La2Pd6B (space group P-3m1), (0001) surface, 10.6 Å film by HSE06 hybrid DFT → electron work function 3.64 eV